Computed values

monoclinic (P21/c) HfO2 with N on 3.12% of the anion sites and compensating vacancies on 1.56% of the O sites, clamped to the polar phase's (001) plane at +2% biaxial strain, in its own lowest orientation, Hf32O61N2 cell by r2SCAN+rVV10 → average volume per cation 34.45 Å³, mean of the two in-plane normal stresses (positive in tension) -0.2 GPa
polar orthorhombic (Pca21) HfO2 with uncompensated vacancies on 1.56% of the O sites, (111) film at 0% biaxial strain, Hf32O63 cell, uniform polarization reversal through the tetragonal structure by r2SCAN+rVV10 → transition-state cell volume normalized per cation site 33.07 Å³, calculated VBM–CBM gap (at the transition state) 1.98 eV
polar orthorhombic (Pca21) Hf0.5Zr0.5O2 with uncompensated vacancies on 1.56% of the O sites, (001) film at -2% biaxial strain, one quasi-random Hf16Zr16O63 cell, lowest unconstrained path found for polarization reversal in 32 formula units by r2SCAN+rVV10 → transition-state cell volume normalized per cation site 32.62 Å³, calculated VBM–CBM gap (at the transition state) 1.96 eV
Ge-substituted GaN in the rocksalt structure (cation-site occupancy: 18.8% Ge, 6.25% compensating vacancies), no applied stress, one SQS realization with cell contents Ga₃₆Ge₉N₄₈ by r2SCAN+rVV10 → average volume per cation 18.53 Å³